Simulation summary

When In on Al's site near the interface of Al2O3 on As-terminated In0.5Ga0.5As(001) (a-Al$_{2}$O$_{3}$ region, 5.1 Å from interface 1 (top face of As-terminated In$_{0.5}$Ga$_{0.5}$As(001) facing Al$_{2}$O$_{3}$), 5-fold coordinated to O) is calculated with TASK (remark: one site in one model; one charge is only metastable; the glass itself may hold the carrier; includes a wider rearrangement of the stack; not converged with the cell's size; the same calculation in HSE06 missed its lab check), the thermodynamic charge transition level ε(0/-1) referenced to the In$_{0.5}$Ga$_{0.5}$As valence band maximum is 1.43 eV.